{"compound": "AlAsN3Sb3", "space_group": "Pm", "method": "PET-MAD-S 1.6 (machine-learned potential)", "isotropic shear modulus μ (Hill approximation) [GPa]": 15.72, "modulus of elasticity (Hill average) [GPa]": 42.12, "ν (Hill average)": 0.340, "longitudinal sound velocity vl (polycrystalline) [km/s]": 3.443, "speed of sound (shear waves, polycrystal) [km/s]": 1.695, "Debye temperature from elastic constants [K]": 211.2}
{"compound": "AlMoTi2", "space_group": "P4/mmm", "method": "PET-OMat-S (machine-learned potential)", "isotropic shear modulus μ (Hill approximation) [GPa]": 56.93, "modulus of elasticity (Hill average) [GPa]": 149.1, "c11 [GPa]": 210.4, "c12 [GPa]": 106.4, "c13 [GPa]": 91.80, "c33 [GPa]": 179.1}